crystal; case; method; remark; result
gas-phase ligand exchange Pt(MeCp)(CH3)3 + SiH2Cl2 → Pt(MeCp)(CH3)2Cl + SiH2ClCH3; -; PBE0-D3(BJ)//ωB97X-D3(BJ); not checked against measurements; 298 K reaction enthalpy 9.5 kJ mol⁻¹
gas-phase reaction S(OtBu)2 → S(OH)(OtBu) + Me2C=CH2; -; CCSD(T)//PBE0-D3(BJ); not checked against measurements; ΔH_298K for the reaction 76.9 kJ mol⁻¹
the gas-phase abstraction AlF3 + CH3 → AlF2 + CH3F; -; r2SCAN-D4//ωB97X-D3(BJ); -; 298 K reaction enthalpy 187.3 kJ mol⁻¹
gas-phase reaction SiPh(OMe)3 + H2O → SiPh(OH)(OMe)2 + MeOH; -; CCSD(T)//PBE0-D3(BJ); not checked against measurements; ΔH_298K for the reaction 5.1 kJ mol⁻¹
gas-phase reaction CH3CHCHN(CH3)CH3 → CH3N(CH3)CHCHCH2 + H; -; CCSD(T)//PBE0-D3(BJ); not checked against measurements; ΔH_298K of reaction 355.0 kJ mol⁻¹
gas-phase reaction MoO2Cl2 + C6H5OH → MoO2(OC6H5)Cl + HCl; "second reactant: a molecular model of a phenolic hydroxyl; surface modeled: an oxidised carbon mask, or a resist"; ωB97M-V//ωB97X-D3(BJ); not checked against measurements; "298 K reaction enthalpy 11.3 kJ mol⁻¹; ΔrG(100 °C, 1 bar) 19.5 kJ mol⁻¹; ΔrG(200 °C, 1 bar) 22.6 kJ mol⁻¹; ΔrG(300 °C, 1 bar) 25.7 kJ mol⁻¹; ΔrG(400 °C, 1 bar) 29.0 kJ mol⁻¹"
gas-phase reaction Mg(OiPr)2 + NH3 → Mg(NH2)(OiPr) + iPrOH; -; CCSD(T)//PBE0-D3(BJ); not checked against measurements; ΔH_298K for the reaction 62.6 kJ mol⁻¹
the gas-phase ligand exchange Ir(acac)(CO)2 + SiH2Cl2 → IrCl(CO)2 + SiH2ClOC(CH3)(CHC(CH3)(O)); acac: acetylacetonate; PBE0-D3(BJ)//ωB97X-D3(BJ); not checked against measurements; 298 K reaction enthalpy 98.2 kJ mol⁻¹
the gas-phase silylation Pt(acac)2 + Si2H6 → Pt(SiH3)(acac) + SiH3OC(CH3)(CHC(CH3)(O)); acac: acetylacetonate; PW6B95-D3(BJ)//ωB97X-D3(BJ); "not checked against measurements; a species has a lower, rearranged form"; 298 K reaction enthalpy 58.6 kJ mol⁻¹
gas-phase reaction AlH2(NHtBu) → AlH2(NH2) + Me2C=CH2; -; r2SCAN-D4//PBE0-D3(BJ); not checked against measurements; ΔH_298K for the reaction 58.6 kJ mol⁻¹
gas-phase reaction CH3NHCHCH2 → CH3NCHCH2 + H; -; r2SCAN-D4//PBE0-D3(BJ); not checked against measurements; ΔH_298K of reaction 336.0 kJ mol⁻¹
the gas-phase silylation Ir(Me-amd)(CO)2 + SiH4 → Ir(SiH3)(CO)2 + HMe-amd; HMe-amd: N,N'-dimethylacetamidine, Me-amd: N,N'-dimethylacetamidinate; PBE0-D3(BJ)//ωB97X-D3(BJ); not checked against measurements; 298 K reaction enthalpy 109.5 kJ mol⁻¹
gas-phase reaction Hf(CH3)2Cp2 + C6H5OH → Hf(OC6H5)(CH3)Cp2 + CH4; "second reactant: a molecular model of a phenolic hydroxyl; surface modeled: an oxidised carbon mask, or a resist"; ωB97M-V//ωB97X-D3(BJ); not checked against measurements; "298 K reaction enthalpy -183.6 kJ mol⁻¹; ΔrG(100 °C, 1 bar) -165.7 kJ mol⁻¹; ΔrG(200 °C, 1 bar) -159.5 kJ mol⁻¹; ΔrG(300 °C, 1 bar) -152.9 kJ mol⁻¹; ΔrG(400 °C, 1 bar) -146.0 kJ mol⁻¹"
gas-phase reaction P(iBu)3 → PH(iBu)2 + Me2C=CH2; -; ωB97M(2)//PBE0-D3(BJ); not checked against measurements; ΔH_298K for the reaction 99.0 kJ mol⁻¹
gas-phase addition pathway from WOCl4 + BH3 to WH(BH2O)Cl4; -; CCSD(T)//ωB97X-D3(BJ); "not checked against measurements; a species has a lower, rearranged form"; 298 K reaction enthalpy -12.8 kJ mol⁻¹
gas-phase reaction SnMe3(OtBu) → SnMe3(OH) + Me2C=CH2; -; PBE0-D3(BJ); not checked against measurements; "ΔH_298K for the reaction 64.2 kJ mol⁻¹; entropy change of the reaction at 298 K and 1 bar 192 J/(mol K)"